DFT results

| compound | symmetry | case | theory | remark | result |
|---|---|---|---|---|---|
| Zn5S4Se | No. 160 | - | MACE-MPA-0 (machine-learned potential) | - | enthalpy of formation -0.79 eV/atom |
| Al4GaN5 | Immm | -3.6% biaxial strain in the (001) plane | r2SCAN | - | volume per atom 8.0 Å^3/atom |
| Si5C3 | No. 160 | - | non-SCC DFTB (tight binding) | doubtful: it relaxed to a cell whose proportions differ from the given one's by over 8%; without LO-TO splitting | top zone-centre optical mode 1033 1/cm |
| intermetallic NbLiCu4 | No. 216 | - | r2SCAN | - | volume per atom 13.1 Å^3/atom |
| lithium sodium indium chloride Li2NaInCl6 | No. 146 | constrained to the Li2AgInCl6 lattice | DD-r²SCANH | - | calculated min. direct gap 7.020 eV |
| niobium zirconium carbide NbZr2C | No. 63 | - | PBEsol | - | maximum first-shell C–neighbour separation r_max 2.610 Å |
| LaNi3Zn2 | P6/mmm | - | PBEsol | - | D(E) averaged from about 0.2 eV below to about 0.2 eV above E_F 0.489 states/eV per atom; orientationally averaged unscreened plasma frequency 4.383 eV; ω_p (basal plane) 3.391 eV; Drude plasma energy ħω_p along the c axis 5.884 eV; direction-averaged ρλ 13.23 10⁻¹⁶ Ω m²; ρ_0λ within the basal plane 18.55 10⁻¹⁶ Ω m² |
| Pb2GeSSe5 | No. 156 | - | rVV10 | - | min. optical phonon freq. at Γ (imag. as negative) -103.3 1/cm |
| silver manganese indium sulfide AgMnInS3 | No. 1 | +2% (001) biaxial strain | Hartree-Fock | - | volume per atom 27.8 Å^3/atom |
| La6As2SbBiP2 | No. 12 | - | PBEsol | - | longitudinal wave speed c_L in a polycrystal 4.264 km/s; polycrystalline shear wave velocity 2.430 km/s; θ_D from the mean sound velocity 259.1 K |
| Ba4N2HI | No. 166 | - | r2SCAN | - | density ρ 5.246 g/cc; mean nearest-neighbour distance 2.931 Å; length of lattice vector a 4.116 Å; lattice parameter c 45.65 Å; avg. NN distance at the I site (6 neighbors) 3.640 Å |
| ullmannite-type IrSbSe | - | - | LDA | - | direction-averaged optical dielectric constant 18.47; n_∞ (orientational average) 4.298; signed birefringence (n_ε − n_ω) 0.000 |